First-principles data

[r²SCAN+rVV10] monoclinic thallium lead mercury bromide (Tl2PbHgBr4) (C2/m): hole mass (along b) = 0.32 m_e, hole mass (at 10° from a) = 0.55 m_e, hole mass (at 10° from the normal to the ab plane) = 1.9 m_e
[DFT-r2SCAN] Li6BiP (R-3m): hole mass (in the ab plane) = 0.24 m_e, hole mass (along c) = 1.9 m_e
[DFT-r2SCAN] Pb3UO6 (Pnma): hole mass (along a) = 1.3 m_e, hole mass (along b) = 1.9 m_e, hole mass (along c) = 5.2 m_e
[DFT-r2SCAN] orthorhombic potassium zinc phosphide (K2Zn5P4) (Cmcm): hole mass (along a) = 0.27 m_e, hole mass (along b) = 1.0 m_e, hole mass (along c) = 1.2 m_e
[r²SCAN+rVV10] C5H5Br2N3 (Pbcn): hole mass (along a) = 1.2 m_e, hole mass (along b) = 6.3 m_e, hole mass (along c) = 14 m_e
[DFT-r2SCAN] K2UTiS6 (Cm): hole mass (along b) = 0.42 m_e, hole mass (along a) = 0.55 m_e, hole mass (normal to the ab plane) = 15 m_e
[r²SCAN+rVV10] rhombohedral ordered Rb0.5Na0.5Br (R-3m): hole mass (in the ab plane) = 3.5 m_e, hole mass (along c) = 3.1 m_e
[DFT-r2SCAN] orthorhombic Li2HPO4 (Pmn21): hole mass (along a) = 2.7 m_e, hole mass (along c) = 7.5 m_e, hole mass (along b) = 12 m_e